We ran rev-vdW-DF2 on a 5-layer stack of BN in Ab Ca Ab Ba Ab stacking (sites lettered from the bottom, anions in capitals) (remark: not checked against measurements) and found that its vertical distance between the adjacent surface atomic planes of layers 1 and 2, counted from the bottom is 3.269 angstrom, its vertical distance between the adjacent surface atomic planes of layers 2 and 3, counted from the bottom is 3.259 angstrom, its vertical distance between the adjacent surface atomic planes of layers 3 and 4, counted from the bottom is 3.275 angstrom and its vertical distance between the adjacent surface atomic planes of layers 4 and 5, counted from the bottom is 3.284 angstrom.

When a 3-layer WS2 slab with the stacking sequence AbA BcB CaC (sites lettered from the bottom, anions in capitals) is calculated with r²SCAN+rVV10, the vertical distance between the adjacent surface atomic planes of layers 1 and 2, counted from the bottom is 3.130 angstrom and the vertical distance between the adjacent surface atomic planes of layers 2 and 3, counted from the bottom is 3.130 angstrom.